DFT results

r2SCAN+rVV10 predicts that a Si dangling bond (backed by three Si) near the interface of HfO2 on Si(001) (0.6 Å into the Si from interface 1, the upper (001) face of Si against HfO2, total charge 0, reaction: Si-F + H2O → Si-OH + HF) (remark: one path at one site in one model; the bonds that change differ from those named; an end point may not be fully relaxed; the path dips below its end; not checked against measurements) has a reverse activation energy of 0.45 eV and an energy of reaction (final minus initial state) of 0.49 eV.
RPBE//r2SCAN+rVV10 predicts that the reaction SiH2(NEt2)2 → SiH2(NEt2)* + NEt2* (dissociative adsorption) on bare β-Si3N4(0001) (calculated in a cell of 1.50 square nanometers) (remark: r2SCAN+rVV10 missed its lab check on barriers; other bonds change too) has a reverse activation energy of 3.59 eV.
RPBE//r2SCAN+rVV10 predicts that the etch step (*Si)3SiBr + Cl(g) → Si-Cl-Si, with the radical bridging the two atoms whose bond has parted (Cl• breaking the Si-Si back bond) on Si(111) terminated with one Br per outermost Si atom (simulation cell with a 1.15 nm² cross-section parallel to the surface) (remark: r2SCAN+rVV10 missed its lab check on barriers; a higher saddle may lie on the way; a lower path may exist; any barrier to the etchant's arrival is left out; semilocal DFT tends to lower or remove radicals' barriers; the saddle covers only a later part of the step; the saddle covers only part of the step) has a reverse activation energy from an intermediate of 0.11 eV.
r2SCAN gives a Si dangling bond (backed by three C) near the interface of SiO2 on the polar faces of 4H-SiC (0.8 Å into the 4H-SiC from interface 1, the Si face, (0001), of 4H-SiC against SiO2, total charge 0, reaction: Si-H → bare Si + H on a nearby anion) (remark: one path at one site in one model; the end is hardly a minimum; the same calculation in HSE06 missed its lab check) a reverse activation energy of 0.03 eV and an energy of reaction (final minus initial state) of 3.05 eV.
HSE06 predicts that an unsaturated bond on a Si atom bonded to three other Si atoms, close to the interface of HfSiO₄ on Si(001) (0.6 Å into the Si from interface 1, the upper (001) face of Si against HfSiO4, total charge +1, reaction: Si-H → bare Si + H in a nearby bond) (remark: one path at one site in one model; this method missed its lab check) has a reverse activation energy of 0.93 eV.
r2SCAN+rVV10 predicts that a near-interface Ga dangling bond with three As back-bonds at Al₂O₃/In₀.₅Ga₀.₅As(110) (1.2 Å into the In0.5Ga0.5As from interface 1, the upper (110) face of In0.5Ga0.5As against Al2O3, total charge 0, reaction: Ga-H + H2O → Ga-OH + H2) (remark: one path at one site in one model; the products have a lower arrangement; not checked against measurements) has a reverse activation energy of 0.86 eV and an energy of reaction (final minus initial state) of -0.04 eV.
RPBE//r2SCAN+rVV10 gives the etch step Cl(g) → Cl (on its neighbour Si), with none of the surface's bonds parted (the first reaction of Cl• near the Ge-Si back bond of (*Si)2(*SiCl)GeCl) on 2×1-reconstructed Si₀.₅Ge₀.₅(100) surface, one Cl per dimer atom (near the site: one Si atom starts bonded to Si at 2.35, Ge at 2.38, Ge at 2.40, Ge at 2.40 Å, 1.22 nm² cell) (remark: r2SCAN+rVV10 missed its lab check on barriers; another bond may react more easily; its electronic state is in doubt; one random arrangement of the alloy; semilocal DFT tends to lower or remove radicals' barriers; the etchant has already bound at the start; the saddle covers only part of the step; the saddle may be that of another motion) a reverse activation energy of 0.21 eV.
r2SCAN+rVV10 gives the etch step CHF3(g) → CHF2 (on 3 Ti) + F (on 3 Ti) (CHF3 breaking its C-F bond) on unpassivated TiN(111) terminated by Ti (simulation cell with a 0.93 nm² cross-section parallel to the surface) (remark: not checked against measurements; its electronic state is in doubt; r2SCAN+rVV10's magnetism here may be an artefact) a reverse activation energy of 3.93 eV.
r2SCAN+rVV10 predicts that the etch step (*O)SiF3 + HCl(g) → *OH + SiClF3(g) (HCl breaking the last Si-O back bond; once the site has reacted with 2 HF; the site also has a dative bond to *NH2) on a-Si₂N₂O with coverages of 1.7 nm⁻² for NH₂, 3.4 nm⁻² for OH and 3.4 nm⁻² for NH (the Si atom with initial neighbours F 1.64 Å, F 1.64 Å, F 1.67 Å, N 1.75 Å, O 1.77 Å, cleaving its 1.77 Å bond, 1.18 nm² slab cell) (remark: this method missed its lab check on barriers; a higher saddle may lie on the way; its edge-sharing tetrahedra may be unusually reactive; one patch of a glass that a learned potential made; one site of one small amorphous model; the by-product is still bonded; the reference surface relaxed to a lower form; the surface is metastable, as it has a lower form) has a transition-state energy relative to the adsorbed products of 1.87 eV.
RPBE predicts that an unsaturated bond on a Ge atom bonded to three other Ge atoms, close to the interface of HfO₂ on Ge(001) (0.6 Å into the Ge from interface 1, the upper (001) face of Ge against HfO2, total charge 0, reaction: Ge• + HCl → Ge-Cl + H) (remark: one path at one site in one model; the released atom ends up bonded, not free; an end point may not be fully relaxed; more than one step, with one saddle converged; not checked against measurements) has a reverse activation energy of 0.42 eV.
rev-vdW-DF2//r2SCAN+rVV10 gives the reaction O-H* + O-Sn(NMe2)3* → (O)2Sn(NMe2)2* + HNMe2 (later ligand exchange; following O-H* + Sn(NMe2)4 → O-Sn(NMe2)3* + HNMe2; the grafted Sn is bonded to one O of the surface) on α-cristobalite SiO2(101) with 4.9 single silanols per nm² (1.63 nm² cell) (remark: r2SCAN+rVV10 missed its lab check on barriers; a higher saddle may lie on the way; the saddle covers only a later part of the step; the saddle covers only part of the step) a transition-state energy relative to the adsorbed products of 0.26 eV.
r2SCAN predicts that an In dangling bond with two P and one O back bonds near the interface between Al₂O₃ and In-terminated InP(001) (0.4 Å into the InP from interface 2, the lower cation-terminated (001) face of InP against Al2O3, total charge 0, reaction: In• + NH3 → In-NH2 + H) (remark: one path at one site in one model; the released atom ends up bonded, not free; not checked against measurements) has a reverse activation energy of 0.75 eV.
r2SCAN gives Si dangling bond with two Si and one O back bonds near the Si(001)/Al₂O₃ interface (0.6 Å into the Si from interface 1, the upper (001) face of Si against Al2O3, total charge 0, reaction: Si-H → bare Si + H on a nearby anion) (remark: one path at one site in one model; the products have a lower arrangement; the same calculation in HSE06 missed its lab check) a reverse activation energy of 0.17 eV and an energy of reaction (final minus initial state) of 1.75 eV.
RPBE//r2SCAN+rVV10 predicts that the reaction O-H* + Hf(NEtMe)4 → O-Hf(NEtMe)3* + HNEtMe (first ligand exchange) on hydroxylated monoclinic ZrO2(-111), with 2.3 terminal OH, 2.3 bridging OH and 2.3 H2O per nm² (1.33 nm² cell) (remark: r2SCAN+rVV10 missed its lab check on barriers; a higher saddle may lie on the way; the saddle covers only a later part of the step; the saddle covers only part of the step) has a barrier for the back reaction of the adsorbed products of 0.21 eV.
r2SCAN+rVV10 predicts that the ligand transfer F* + MoO2Cl2 → Cl* + MoO2FCl, which hands Cl to a top La atom (originally bonded to 9 F) on LaF₃(0001) surface (simulation cell with a 1.33 nm² cross-section parallel to the surface) (remark: this method missed its lab check on barriers; a higher saddle may lie on the way; a lower path may exist; other bonds change too) has an ETS − E_products(ads) of 0.21 eV.
ωB97M-V//r2SCAN+rVV10 gives the etch step *InF + F2(g) → *InF-F + F (on 1 As), where F is shared with In (F2 splitting its F-F bond; once the site has reacted with 1 F2) on adsorbate-free InAs(110) (simulation cell with a 1.57 nm² cross-section parallel to the surface) (remark: not checked against measurements; a barrierless path may exist; a higher saddle may lie on the way; a lower path may exist; the saddle covers only a later part of the step; the saddle covers only part of the step) a reverse activation energy of 0.08 eV.
RPBE//r2SCAN+rVV10 predicts that the reaction WF6 → WF5* + F* (dissociative adsorption) on clean (101̄0) surface of GaN (cell cross-section 0.99 nm² parallel to the surface) (remark: r2SCAN+rVV10 missed its lab check on barriers; a higher saddle may lie on the way; the saddle covers only a later part of the step; the saddle covers only part of the step) has a reverse activation energy of 0.17 eV.
RPBE//r2SCAN+rVV10 predicts that the reaction Hf(NMe2)4 → Hf(NMe2)3* + NMe2* (dissociative adsorption) on bare monoclinic HfO2(-111) (1.31 nm² cell) (remark: r2SCAN+rVV10 missed its lab check on barriers; a higher saddle may lie on the way; other bonds change too; the saddle covers only a later part of the step; the saddle covers only part of the step) has a reverse activation energy of 0.45 eV.
r2SCAN+rVV10 gives the etch step (*Ge)2GeBr2 + H2O(g) → (*Ge)GeBr2(OH) + *GeH (H2O breaking the Ge-Ge back bond; once the site has reacted with 1 Br2) on dimerized Ge(100)-(2×1) with one terminal Ge-Br bond per dimer atom (computational cell spanning 1.28 nm² in the surface plane) (remark: this method missed its lab check on barriers; a higher saddle may lie on the way; includes the strain of a crowded layer; one ligand starts as a bridge to another atom; other bonds change too; the saddle covers only a later part of the step; the saddle covers only part of the step) a reverse activation energy of 0.71 eV.
HSE06-D3(BJ)//r2SCAN+rVV10 gives the reaction Ti(NMe2)4 → Ti(NMe2)3* + NMe2* (dissociative adsorption) on clean (110) surface of GaAs (cell cross-section 1.35 nm² parallel to the surface) (remark: r2SCAN+rVV10 missed its lab check on barriers; a higher saddle may lie on the way; the saddle covers only a later part of the step; the saddle covers only part of the step; the saddle may be that of another motion) a reverse activation energy of 0.49 eV.
RPBE predicts that an O vacancy near the interface of amorphous La2O3 on amorphous SiO2 (0.3 Å into the amorphous SiO2 from interface 1, total charge 0, reaction: the O vacancy + H2 → 2 H on its cations) (remark: one path at one site in one model; the H2 is bound to the site; not checked against measurements) has a reverse activation energy of 0.76 eV.
RPBE//r2SCAN+rVV10 gives the reaction H2 → H* + H* (dissociative adsorption) on uncovered rutile TiO₂(110) (cell cross-section 1.15 nm² parallel to the surface) (remark: r2SCAN+rVV10 missed its lab check on barriers; a product with both H on O may be much lower; sensitive to the slab's thickness) a reverse activation energy of 0.33 eV.
LC-ωPBE gives a Si dangling bond backed by two Si and one Ge near the SiO₂/Si₀.₇₅Ge₀.₂₅(110) interface, with the Si₀.₇₅Ge₀.₂₅ strained to Si (0.8 Å into the Si0.75Ge0.25 from interface 2, total charge 0, reaction: Si• + H2O → Si-OH + H) (remark: one path at one site in one model; the bonds that change differ from those named; the released atom ends up bonded, not free; an end point may not be fully relaxed; not checked against measurements) a reverse activation energy of 0.46 eV.
rev-vdW-DF2//r2SCAN+rVV10 predicts that the reaction Cu(acac)2 → Cu(acac)* + acac* (dissociative adsorption) on bare Co(0001) surface (cell cross-section 0.84 nm² parallel to the surface) (remark: r2SCAN+rVV10 missed its lab check on barriers; a barrierless path may exist; a higher saddle may lie on the way; crowded by its periodic images; the saddle covers only a later part of the step; the saddle covers only part of the step) has a reverse activation energy of 0.48 eV.
r2SCAN+rVV10 predicts that the reaction AsH2C(CH3)3(g) → AsHC(CH3)3* + H* (dissociative adsorption) at the two atoms of one dimer (bare As and bare As) on clean AlAs(001)-c(4×4)β (the dimer is the middle one of its block, 1.28 nm² cell) (remark: this method missed its lab check on barriers; other bonds change too) has a reverse activation energy of 0.50 eV.
r2SCAN gives Ge dangling bond with two Ge and one O back bonds near the Ge(001)/GeO₂ interface (0.9 Å into the Ge from interface 1, total charge 0, reaction: Ge• + HF → Ge-F + H) (remark: one path at one site in one model; a route with other bond changes is lower; an end point may not be fully relaxed; the climb out of an intermediate well exceeds this barrier; more than one step, with one saddle converged; the path dips below its end; not checked against measurements) a reverse activation energy of 0.13 eV.
rev-vdW-DF2//r2SCAN+rVV10 predicts that the etch step *ZnF + HF(g) → *ZnF-F + H (on 1 S) (HF splitting its H-F bond; once the site has reacted with 1 HF) on sphalerite-type ZnS(110), clean surface (simulation cell with a 1.22 nm² cross-section parallel to the surface) (remark: not checked against measurements; a barrierless path may exist; a higher saddle may lie on the way; the saddle covers only a later part of the step; the saddle covers only part of the step) has a reverse activation energy of 0.27 eV.
HISS predicts that •Si≡(Ge,O,Si) dangling bond near the interface of the HfO₂/SiO₂/Si₀.₇₅Ge₀.₂₅(001) stack with the Si₀.₇₅Ge₀.₂₅ strained to Si (0.6 Å into the Si0.75Ge0.25 from interface 1, the upper (001) face of Si0.75Ge0.25 against SiO2, total charge +1, reaction: Si-H → bare Si + H on a nearby anion) (remark: one path at one site in one model; the same calculation in HSE06 missed its lab check) has a reverse activation energy of 0.15 eV.
LC-ωPBE predicts that an In dangling bond (backed by two As and two O) near the Al₂O₃/In-terminated InAs(001) interface (1.0 Å into the InAs from interface 1, the upper cation-terminated (001) face of InAs against Al2O3, total charge 0, reaction: In• + NH3 → In-NH2 + H) (remark: one path at one site in one model; the released atom ends up bonded, not free; an end point may not be fully relaxed; may include a change elsewhere in the stack; not checked against measurements) has a reverse activation energy of 1.32 eV.
RPBE gives a Si dangling bond (three O back bonds) near the SiO₂/Si(001) interface (model 4) (3.3 Å into the amorphous SiO2 from interface 1, total charge 0, reaction: Si• + H2O → Si-OH + H) (remark: one path at one site in one model; the bonds that change differ from those named; a higher saddle may be missing; only one step of a longer route, starting from an intermediate; not checked against measurements) a reverse activation energy of 0.50 eV.
rev-vdW-DF2//r2SCAN+rVV10 predicts that the reaction CCTBA → CO* + C11H10Co2O5* (dissociative adsorption) on bare Rh(111) (0.99 nm² cell) (remark: r2SCAN+rVV10 missed its lab check on barriers; its electronic state is in doubt; other bonds change too; r2SCAN+rVV10's magnetism here may be an artefact) has a reverse activation energy of 1.88 eV.
LC-ωPBE predicts that an In dangling bond with two As and one O back bonds near the interface between HfO₂ and In-terminated InAs(001) (0.3 Å into the InAs from interface 1, the upper cation-terminated (001) face of InAs against HfO2, total charge 0, reaction: In• + NH3 → In-NH2 + H) (remark: one path at one site in one model; the released atom ends up bonded, not free; not checked against measurements) has a reverse activation energy of 0.95 eV.